Simulation summary

Calculations on Ca2Cu3O4Cl2 in No. 139 with DFT-r2SCAN (remark: doubtful: it includes the strain energy of another functional's geometry) yield an enthalpy of formation of -1.7 eV per atom.

Calculations on GaPO4 in Pnma with DFT (LDA) (remark: doubtful: it includes the strain energy of another functional's geometry) yield an enthalpy of formation of -2.4 eV per atom. In the lab, GaPO4 (trigonal, P3121) shows a formation enthalpy of -1413 kJ/mol.

With DFT-r2SCAN, we obtain for Ga4AlN2Sb3 in No. 160 (remark: doubtful: it includes the strain energy of another functional's geometry) an enthalpy of formation of 0.2 eV per atom.

With rev-vdW-DF2, we obtain for GaTe (gallium telluride) in No. 216 an enthalpy of formation of 0.0 eV per atom. Experimentally, GaTe (C2/m) has a formation enthalpy of -78.8 kJ/mol (298 K, calorimetry).